DFT results

amorphous indium gallium zinc oxide with an atomic ratio of In:Ga:Zn = 1:2:1, O atom (bonded to 1 In and 2 Ga; 3.63 Å from the defect) (the higher in coupling of 2 such) at an O vacancy holding two H (charge 0; as two H on metals; the missing O was bonded to 1 Ga and 3 Zn; nearest metals Zn at 1.7 Å, Zn at 1.9 Å, Zn at 1.9 Å, Ga at 2.4 Å and In at 3.5 Å); LAK on r²SCAN geometries (remark: such values missed their lab check; a learned potential made the glass; includes a lasting rearrangement of the glass); nuclear quadrupole coupling constant C_Q of ¹⁷O 5.72 MHz
amorphous indium zinc oxide with an atomic In:Zn ratio of 1:3, O atom (bonded to 1 In and 3 Zn; 3.97 Å from the defect) at interstitial H (charge -1; as H on metal; nearest metals Zn at 1.7 Å, Zn at 1.8 Å, Zn at 2.5 Å, Zn at 2.6 Å and Zn at 3.0 Å); LAK on r²SCAN geometries (remark: such values missed their lab check; a learned potential made the glass; usually not the lowest form at this charge; includes a lasting rearrangement of the glass); nuclear quadrupole coupling constant C_Q of ¹⁷O -2.59 MHz
WS2 (2H polytype, P63/mmc) containing 7.7×10²⁰ Ta atoms per cm³ on 4.17% of its W lattice sites, bulk layered crystal, periodic array of neutral dopants, at the undoped r2SCAN+rVV10 lattice, no spin-orbit coupling; TASK on r²SCAN+rVV10 geometries (remark: not checked against measurements); zone-folding-corrected Fermi velocity ratio v_F(doped)/v_F(undoped band) 0.98; spectral weight of the unfolded band at the Fermi surface 87 %; Ta contribution to the band at the Fermi level 6.2 %; site-projected band weight at the Fermi surface (replaced atom, before doping) 2.8 %
second activated complex formed as F⁻ breaks the Si–O bond of Si(OSiH3)3-OSiH3 (a cluster mimicking SiO2) in aqueous solution, 3 further explicit waters, etchant at 1 mol/L, associative path; at this point: Si-O breaks; ωB97M-V/SMD//B3LYP-D4; Wiberg bond index of the Si–O bond to the leaving group 0.17; IAO partial charge of the central Si 1.95 e; q_IAO(leaving O) -1.03 e
amorphous InGaZnO4 with a low mass density of 5.53 g cm⁻³, Ga atom (bonded to 4 O; 3.58 Å from the defect) at an O vacancy (charge +2; the missing O was bonded to 1 In, 1 Ga and 1 Zn; nearest metals Ga at 2.0 Å, Zn at 2.1 Å, In at 2.3 Å, Ga at 2.6 Å and Ga at 3.3 Å); r²SCAN (remark: not checked against measurements; a learned potential made the glass; includes a lasting rearrangement of the glass; without the cell's charged background, about 0.2 eV higher per unit of positive charge; with the core hole its sign may differ); initial-state Ga 1s core-level shift (CLS) from the mean Ga binding energy in the defect-free film 0.56 eV; change in the atom's initial-state Ga 1s binding energy on introducing the defect 0.12 eV
the reaction Mo(cyclo[CCHCHCHCH])(CO)2(NO)* → Mo(CO)2(NO)* + cyclo[CCHCHCHCH]* on Mo(110); optB88-vdW//rev-vdW-DF2 (remark: this method puts whole depositions too far uphill; a ligand is bound by another atom than usual); ΔE_rxn (species adsorbed separately) 0.12 eV
SnO2 (tetragonal, P42/mnm) with 4.17% Mo occupancy of the Sn site (1.1×10²¹ cm⁻³), periodic array of neutral dopants, at the undoped r2SCAN lattice, no spin-orbit coupling; r²SCAN (remark: not checked against measurements; dopant states pin the Fermi level, so the carrier count is an estimate); dopant scattering strength for electrons 1.50 eV from the band edge at scattering vector 0.65 Å⁻¹, as rms matrix element times cell volume 52 eV Å³
CH2C(O)CHCO* dissociation to CHC(O)CHCO* + H* at the (10-11) surface of ruthenium; harmonic transition-state theory on optB88-vdW//rev-vdW-DF2 (remark: the same calculation in rev-vdW-DF2 missed its lab check on barriers); 200 °C forward rate constant, log10(k/s⁻¹) 4.9; 300 °C forward rate constant, log10(k/s⁻¹) 6.4; 400 °C forward rate constant, log10(k/s⁻¹) 7.4; log10 k_b (s⁻¹ per site, unit coverages) at 300 °C 7.0